DFT results

compound	space group	system	theory	result
orthorhombic Ti6NiSbH	Pmm2	-	r2SCAN meta-GGA	computed E_gap 0.00 eV
BaS3	P-421m	-	r2SCAN+rVV10	computed Kane energy EP of the lowest direct interband transition 0.72 eV
MgH2	Pa-3	(111) surface	r2SCAN meta-GGA	ionisation energy 5.88 eV
LaIr2B2C	I4/mmm	-	anisotropic Eliashberg theory in PBEsol	Tc obtained by solving the anisotropic Eliashberg equations 0.4 K